Q: What does GGA-PBEsol give for Ti3TaAl2C2 [P-3m1]?
A: The volume is 13.8 Å³ per atom.

Task: estimate the r²SCAN result for Sc2Sb2Se3Te3 [Pm] (remark: doubtful: the cells may differ in a second way, such as a distortion that only some of them made, so their differences needn't come from the stated change).
Answer: volume 29.6 Å³ per atom

Task: estimate the HSE result for Mg2Cd2S3Se [Amm2].
Answer: cell parameter a 4.133 angstrom, unit-cell edge length b 8.290 angstrom, lattice parameter c 11.62 angstrom, D_calc 3.742 g/cm³ and average nearest-neighbor distance 2.496 angstrom

Task: estimate the MACE-MPA-0 (machine-learned potential) result for Sr₂NiAuAl₄ [Amm2, no. 38] (biaxially strained by -3% in the (001) plane).
Answer: total energy per atom referenced to zero strain 20.27 meV atom⁻¹ and average in-plane stress (tensile positive) -5.020 GPa